First-principles data

Calculations on Al1 B1 Sb2 [R3m] with r2SCAN meta-GGA (remark: doubtful) yield a DOS within ~0.2 eV of E_F of 0.018 states/eV per atom.
Calculations on the (010) facet of Ge2 Ti1 [Immm] (thickness t = 5.3 Å) with optB86b-vdW yield a DOS within ~0.2 eV of E_F of 0.731 states/eV per atom.